First-principles data

According to r2SCAN, a Zn atom (bonded to 4 O at 1.92 to 2.26 Å) in a-InGaZnO₄ cooled at a rate of 270 × 10¹² K/s (defect-free, quenched sample 3) (remark: such values missed their lab check; a learned potential made the glass) has a ⁶⁷Zn NQCC (C_Q) of 32.4 MHz and an EFG asymmetry parameter η of 0.14.
At the HSE06 on r²SCAN geometries level, a Zn atom (bonded to 5 O; 3.97 Å from the defect) at an O vacancy (charge 0; the missing O was bonded to 1 In and 3 Zn; nearest metals In at 1.5 Å, Zn at 1.5 Å, Zn at 2.4 Å, Zn at 2.9 Å and In at 3.5 Å) in a-In–Ga–Zn–O with cation ratio In:Ga:Zn = 5:1:6 (remark: such values missed their lab check; a learned potential made the glass; it may ionize in a larger cell) shows a ⁶⁷Zn NQCC (C_Q) of -28.3 MHz.